According to r2SCAN+rVV10 with HSE06 band edges, a missing germanium atom in K$_4$GeSe$_4$ in P-43n (Wyckoff site 6c, atomic coordinates 0.25, 0.5, 0) (remark: further charges may be stable) has a transition level above valence band (+2/+1) of 0.48 eV, a transition level below conduction band (+2/+1) of 2.75 eV, a transition level above valence band (+1/0) of 1.30 eV, a transition level below conduction band (+1/0) of 1.93 eV, a transition level above valence band (0/-2) of 2.13 eV and a transition level below conduction band (0/-2) of 1.10 eV. According to HSE06, a substitutional silicon impurity at the arsenic site in SrAs$_2$O$_6$ in P-31m has a transition level above valence band (0/-1) of 1.24 eV and a transition level below conduction band (0/-1) of 4.35 eV. According to r2SCAN+rVV10 with HSE06 band edges, an aluminum-on-tin substitution (AlSn) in monoclinic Ag2HgSnTe2S2 in C2 has a transition level above valence band (0/-1) of 0.12 eV and a transition level below conduction band (0/-1) of 0.53 eV. At the DD-RSH-CAM level, interstitial hydrogen in tetragonal SrTiO$_3$ (remark: By its imaginary polar vibration the perfect crystal would distort at 0 K, and these numbers are for the undistorted form) shows a transition level above valence band (+1/0) of 4.31 eV and a transition level below conduction band (+1/0) of 0.00 eV. According to r2SCAN with HSE06 band edges, a substitutional fluorine impurity at the oxygen site in norsethite BaMg(CO$_3$)$_2$ in R-3c has a transition level above valence band (+1/0) of 3.27 eV, a transition level below conduction band (+1/0) of 3.01 eV, a transition level above valence band (0/-1) of 3.46 eV and a transition level below conduction band (0/-1) of 2.82 eV. According to r2SCAN+rVV10 with HSE06 band edges, a native sulfur interstitial in α-SnS in Pnma (remark: further charges may be stable) has a transition level above valence band (0/-2) of 1.03 eV and a transition level below conduction band (0/-2) of 0.15 eV. At the DD-RSH-CAM level, a native silver interstitial in Ag$_3$PS$_4$ in Pmn2$_1$ shows a transition level above valence band (+1/-1) of 2.06 eV and a transition level below conduction band (+1/-1) of 0.61 eV. According to HSE06, interstitial hydrogen in AgMgGaF$_6$ in P-31c has a transition level above valence band (+1/-1) of 3.35 eV and a transition level below conduction band (+1/-1) of 1.21 eV.